Computed values

| formula | system | method | remark | Nb(film)–V(electrode) contacts per unit interface area [per nm²] | minimum Nb(film)–V(electrode) interatomic distance d_min [angstrom] | avg. contact length, film Nb to electrode V [angstrom] |
|---|---|---|---|---|---|---|
| short-circuited capacitor of tetragonal P4mm KNbO3(001) with VN(001) electrodes | 16 cation planes thick, ending in NbO2 below and KO above, rock-salt VN strained to fit the film, started as one domain, polarized away from the top interface, at the interface that the polarization points toward | r²SCAN+rVV10 | not checked against measurements | 25.4 | 2.81 | 2.84 |